Simulation summary

Hf2ZrPt3Ni3Zn3 in Imm2 by HSE12s -> near-Fermi-level density of states (DOS, window half-width ≈ 0.4 eV) 0.480 states/eV per atom